DFT results

Fe2GaCrO6 (Cm, no. 8)
functional: r2SCAN
computed minimum vertical gap between the valence and conduction bands: 1.27 eV

BaMgSbF (P4/nmm, no. 129)
functional: HSE06
computed minimum vertical gap between the valence and conduction bands: 1.75 eV
computed band gap with SOC: 1.53 eV